Calculated properties

DFT-r2SCAN predicts that the B-O pair (interstitial B and interstitial O) in Mo in Im-3m (108-site supercell, 3.54 Å apart, sharing 1 host neighbour, B beside 6 Mo, O beside 5 Mo) (remark: not checked against measurements; the interaction reaches far, so further shells and periodic images may matter) has a binding energy (positive for attraction) of 0.472 eV.

rev-vdW-DF2 predicts that the band of the Si-O stretch of OH bonded to Si (2 modes per cell) at the reacting site before the step O-H* + HfCl4 → O-HfCl3* + HCl on (0001) surface of α-quartz SiO2 bearing 9.7 geminal silanols per nm² (supercell cross-section 1.4 nm²) (remark: such values missed their lab check in r2SCAN+rVV10) has an ω_harm (intensity-weighted mean) of 912 cm^-1.

ωB97M-V//r2SCAN+rVV10 gives the reaction Cd* + TMEDA(g) → Cd(TMEDA)* (TMEDA = tetramethylethylenediamine) at a top Cd atom (originally bonded to 7 F) on CdF2 surface with (111) orientation (1.50 nm^2 surface supercell) (remark: not checked against measurements) an energy change on ligand uptake of -1.51 eV.

DFT (LDA) predicts that antipolar o-Hf0.5Zr0.5O2 (Pbca) (epitaxial constraint: polar phase (101), biaxial strain +3%, orientation of lowest energy for this phase, 1 SQS, Hf16Zr16O64) (remark: not checked against measurements) has a calculated E_gap of 3.8 eV.

DFT-HSE06 predicts that a vacancy of Ge in alpha-quartz GeO2 in P3121 (net spin 1 μB at charge -1 and 0 μB at charge -2, in a metastable form at charge -1) (remark: one charge is never the lowest (negative U)) has a (2-/-) charge transition level above the VBM of 3.34 eV and a (2-/-) charge transition level below the CBM of 2.24 eV.

HSE06-D3(BJ) on r2SCAN+rVV10 geometries predicts that a parallel bilayer of CdI2-type ZnBr2 on GaSe in AbbA CaB stacking (atomic planes listed from the bottom, A/B/C for anions, layers strained to share one in-plane unit cell) (remark: not checked against measurements; sensitive to the layer spacing, which this method didn't relax) has a stacking energy ΔE referenced to AbbA BcA of 0.62 meV per unit cell.

optB86b-vdW on r2SCAN geometries predicts that vanadium diffusion by exchange with a vacancy in Ni3Si in Pm-3m, No. 221 (at a Ni lattice site with a paired Ni vacancy, rich limits bounded by the pure elements or by spontaneously forming vacancies, no competing compounds included) (remark: the same calculation in r2SCAN missed its lab check; an upper bound; diffusion in real samples may be far faster) has a diffusion activation energy at the equilibrium vacancy concentration under Ni-rich conditions of 2.41 eV and a diffusion activation energy at the equilibrium vacancy concentration under Si-rich conditions of 1.81 eV.

r2SCAN+rVV10 predicts that the reaction H* + H* → H2(g) (recombinative desorption) at two top atoms that face each other across a trough (Ga-H and P-H) on otherwise pristine GaP(110) surface (slab area 1.25 nm² per cell) has a ΔZPE‡ of -0.12 eV and a ZPE change from reactants to separated products of -0.13 eV.